DFT results

InMg2N4Sb [Pmn21, no. 31] was studied in r²SCAN, where its average electron effective mass equals 0.17 m0. Within r²SCAN, AgAlGeS4 [C2] is found to have an average electron effective mass of 0.97 m0. ordered Cd0.25Hg0.25Zn0.5Te [Pm, no. 6] was studied in GGA-PBEsol, where its average electron effective mass equals 0.04 m0. Within GGA-PBEsol, AlB4N5 [Imm2, no. 44] (remark: doubtful) is found to have an average electron effective mass of 0.40 m0. C2H3N5O2 [P212121] was studied in r2SCAN+D3(BJ) (remark: doubtful), where its average electron effective mass equals 7.73 m0. Within rev-vdW-DF2, magnesium metagermanate [P21/m, no. 11] (+3% uniaxial strain along [010]) is found to have an average electron effective mass of 0.36 m0. Within r2SCAN+rVV10, Cl2NbP2Tl3 [Fmm2, no. 42] is found to have an average electron effective mass of 0.67 m0. Within DFT-LDA, AsInTeZn [R3m, no. 160] (remark: doubtful: the gap is so narrow that the bands may be inverted) is found to have an average electron effective mass of 0.03 m0. calcium telluride [R-3m, no. 166] was studied in rev-vdW-DF2 (remark: doubtful), where its average electron effective mass equals 0.28 m0. Within MS-PBEl, C7H10O5 [P21] (at 3 GPa) is found to have an average electron effective mass of 4.04 m0. Within BLYP+D3(BJ), C16H48Ge4Al2P2 [P-1] (remark: doubtful) is found to have an average electron effective mass of 4.61 m0. Within MS2, ordered Na0.5Li0.5BC [P-6m2, no. 187] (remark: doubtful) is found to have an average electron effective mass of 1.17 m0. Within r²SCAN, Rb2SiAsP [Ima2] (on the lattice of K2SiAsP) is found to have an average electron effective mass of 0.70 m0. Within GGA-PBEsol, F5FrMnRb [Pmmm, no. 47] (remark: doubtful) is found to have an average electron effective mass of 8.29 m0. Within GGA-PBEsol, BrCl2Li2Rb [Immm, no. 71] (+1.6% uniaxial strain along [010], other dimensions held) is found to have an average electron effective mass of 0.39 m0. Within r²SCAN, zinc antimonate [C2/m, no. 12] (on the lattice of ZnV2O6) is found to have an average electron effective mass of 0.26 m0. Within DFT-LDA, ordered In0.5Ga0.5S0.5Se0.5 [Pmn21, no. 31] (+2% biaxial strain in the (001) plane) (remark: doubtful: it relaxed to a cell whose proportions differ from the given one's by over 8%) is found to have an average electron effective mass of 0.22 m0. Within BEEF-vdW, C6H11AuCl2S3 [P212121, no. 19] (-1% uniaxial strain along [001]) is found to have an average electron effective mass of 2.59 m0. F3HLi4 [Pm-3m, no. 221] was studied in HSE (remark: doubtful: the differences between the cells may be largely numerical noise or rounding), where its average electron effective mass equals 1.20 m0. Within HSE06+D3, C4Cl6 [C2/m, no. 12] (at 3 GPa) (remark: doubtful: two programs disagree under rVV10) is found to have an average electron effective mass of 1.10 m0. O4SbY [I41/amd, no. 141] was studied in mBJ, where its average electron effective mass equals 0.55 m0. HfO2 [Pbcn] (+0.75% uniaxial strain along [001]) was studied in r²SCAN, where its average electron effective mass equals 0.99 m0. Within r²SCAN, ordered Cd0.125Mg0.875S0.625Se0.375 [P3m1, no. 156] is found to have an average electron effective mass of 0.32 m0. Sc3GaAl4N8 [Cm] (-1% biaxial strain in the (010) plane) was studied in GGA-PBEsol, where its average electron effective mass equals 0.34 m0. Within DFT-LDA, AgClH2O [Pmma, no. 51] (+2% biaxial strain in the (001) plane, other dimensions held) is found to have an average electron effective mass of 0.36 m0. AlCrO6Y2 [P4/mmm, no. 123] was studied in r²SCAN (remark: not the ground state), where its average electron effective mass equals 0.50 m0. Within GGA-PBEsol, LaAlB2O6 [R-3] (remark: doubtful) is found to have an average electron effective mass of 2.95 m0. In4S4Si [Cc, no. 9] (+2% uniaxial strain along [010]) was studied in GGA-PBEsol, where its average electron effective mass equals 0.24 m0. Within GGA-PBEsol, wurtzite-stannite Cu2MgS4Si (+0.75% biaxial strain in the (100) plane) is found to have an average electron effective mass of 0.23 m0. B3Ga2N5 [Cm, no. 8] (-1.5% biaxial strain in the (010) plane) was studied in GGA-PBEsol, where its average electron effective mass equals 0.43 m0. Al2Bi3O9Sc [C2/m, no. 12] was studied in HSE (remark: doubtful), where its average electron effective mass equals 0.28 m0. Within GGA-PBEsol, LiTiRhGe [F-43m] is found to have an average electron effective mass of 0.78 m0.